Calculated properties

GAM run on monoclinic ordered Mg0.2Cd0.2Zn0.6O (Cm, #8), neutral Cd on the Zn site (site 3 of 3), supercell size: 30 atoms, reference: pure elements finished: formation enthalpy = 0.92 eV
HSE run on HfGaS (P4/nmm), neutral S-on-Ga antisite, 48-atom cell, from the pure elements (remark: doubtful: it includes the strain energy of another functional's geometry) finished: formation enthalpy = -1.32 eV
HSE run on hexagonal LuIr3B2 (P6/mmm, #191), neutral B-site vacancy, supercell size: 36 atoms, reference: pure elements (remark: doubtful: it includes the strain energy of another functional's geometry) finished: formation enthalpy = 0.73 eV
PET-OMat-S (machine-learned potential) run on orthorhombic ordered In0.5Al0.5P0.75As0.25 (Cmm2, #35), neutral Al on the In site, supercell size: 32 atoms, reference: pure elements finished: formation enthalpy = -0.70 eV
GGA-PBEsol run on rhombohedral NaZnSeH (R-3m, #166), neutral Na-site vacancy (next to 6 Se), supercell size: 32 atoms, reference: pure elements finished: formation enthalpy = 2.64 eV
r²SCAN+rVV10 run on monoclinic LiCoPO4 (C2/c, #15), neutral P on the Co site, supercell size: 42 atoms, reference: pure elements finished: formation enthalpy = 3.83 eV
GGA-PBEsol run on orthorhombic BaCa2Au2 (Cmc2_1, #36), neutral Ca on the Ba site, supercell size: 30 atoms, reference: pure elements finished: formation enthalpy = 0.18 eV
LDA run on triclinic TiAlNb2C4 (P-1, #2), neutral Al on the Nb site, supercell size: 32 atoms, reference: pure elements (remark: doubtful: it includes the strain energy of another functional's geometry) finished: formation enthalpy = 2.67 eV
LDA run on orthorhombic Ga2NAs (Pmc2_1, #26), neutral As on the Ga site (site 2 of 2), supercell size: 32 atoms, reference: pure elements (remark: doubtful: it includes the strain energy of another functional's geometry) finished: formation enthalpy = 1.66 eV
MACE-MPA-0 (machine-learned potential) run on Sr5Al5Sn (P-6m2), neutral Sr vacancy (16-fold site), 44-atom cell, from the pure elements finished: formation enthalpy = 1.24 eV
PET-OMat-S (machine-learned potential) run on In2Al4P5Sb (P3m1), neutral Cu interstitial, 36-atom cell, from the pure elements finished: formation enthalpy = 1.08 eV
MS0 run on Ti4TaN4 (I4/m), neutral Ta vacancy, 36-atom cell, from the pure elements (remark: doubtful: it includes the strain energy of another functional's geometry) finished: formation enthalpy = 1.79 eV